r2SCAN+rVV10 predicts that the H2/monoclinic HfO2(001) adsorption system, bare surface (non-dissociative adsorption, θ = 0.95 nm⁻²) (remark: the surface is metastable, as it has a lower form) has a d_min(H_ads-Hf_surf) of 2.43 Å and a largest change in H–H bond distance upon adsorption of 0.020 Å.